Simulation summary

crystal, functional, remark, activation energy in the easiest direction minus the bulk's [eV], "activation energy in the easiest direction minus the bulk's, plus the segregation energy [eV]"
intergranular diffusion of Re along the Σ5 (310)[001] symmetrical tilt boundary in fcc Ir, r2SCAN, this method missed its lab check; may depend on the cell's width; not relaxed in its magnetic state, -2.30, -2.56